Calculated properties

At the r2SCAN+rVV10 level, a (001) slab of Ag₂SiTe₃ (P2₁/c, No. 14) (terminated by Ag over Te) shows a vertical relaxation of surface silver (negative towards the centre of the slab) of -1.25 angstrom. At the r2SCAN level, the Al–Gd exchange defect in antiperovskite Gd₃AlC (charge: 0) (remark: ends as another defect, in which an exchanged atom lies far from the site that it was given) shows a site-exchange energy for two neighboring atoms of 3.16 eV. At the HSE06 level, a (101) slab of NaCdSb (Pnma, No. 62) (terminated by NaSb over Na, from the bulk band edges) shows an electron affinity χ of 3.06 eV. At the HSE06 level, nitrogen at an interstitial site adjacent to hydrogen at an interstitial site (Nᵢ–Hᵢ) in monoclinic HfO₂ (P2₁/c, No. 14) (remark: H_i–N_i can rearrange into a lower defect) shows a spin magnetic moment in the +4 charge state of 0 μ_B, a spin magnetic moment in the +3 charge state of 1 μ_B, a spin magnetic moment in the +2 charge state of 0 μ_B and a spin magnetic moment in the 0 charge state of 0 μ_B. At the PBE0 level, an yttrium vacancy adjacent to a germanium-on-yttrium substitution (VY–GeY) in cubic Y₂O₃ (remark: Ge_Y–v_Y(-4) may not be converged) shows a transition level ε(−2/−4) measured from the VBM of 4.92 eV. According to r2SCAN, the (11-20) surface of BaYZn3GaO7 (P63mc) (ending in half a plane of Zn2O4 over BaYZnGaO3) has a surface energy of 1.22 J/m². At the r2SCAN level, a (001) slab of MnPd₆In (P4/mmm, No. 123) (terminated by 2 Pd over MnPd) shows an E_vac − EF of 4.92 eV. According to r2SCAN, a (101) slab of Hf₂Au (I4/mmm, No. 139) (terminated by a half layer of Au over Hf) has a surface energy of 2.07 J/m².